First-principles data

At the harmonic transition-state theory on RPBE//rev-vdW-DF2 level, H transfer from EtCp* to the Ni(111) surface to form cyclo[C(CHCH3)CHCHCHCH]* and H* shows a log10 of the forward rate constant in s⁻¹ (200 °C) of 7.2, a log10 of the forward rate constant in s⁻¹ (300 °C) of 8.1, a log10 of the forward rate constant in s⁻¹ (400 °C) of 8.8 and a log10 of the backward rate constant in s⁻¹ (300 °C, per site at unit coverages) of 7.9. According to HSE06 on r2SCAN geometries, F-43m SiGe containing 8.7×10²⁰ cm⁻³ of B_Si defects (3.7% of Si sites) (ordered alloy, periodic array of neutral dopants, at the undoped r2SCAN lattice, no spin-orbit coupling) (remark: this method missed its lab check) has a theoretical change in the band gap on doping (between the host-like band edges) of -0.050 eV. According to HISS + transition-state theory with r2SCAN prefactors, hydrogen interstitial defect in a-Ga-Zn-O, Ga/Zn = 1/5 (150-atom sample no. 2) (remark: a learned potential made the glass; the activation energy is too high, to judge by measurements) has an activation energy of the defect's diffusivity (charge +1, 100 to 400 °C) of 1.36 eV and a log10 of the diffusivity's Arrhenius prefactor in cm²/s (charge +1, 100 to 400 °C) of -1.3. According to r2SCAN, HfO2 (P21/c) (baddeleyite structure, axes a < b < c, β = 100°, in tension along [101], other stresses relaxed) has a transverse strain (along [010], at 6.2% tensile strain) of -2.1 % and a transverse strain (along [010], at 7.5% tensile strain) of -2.6 %.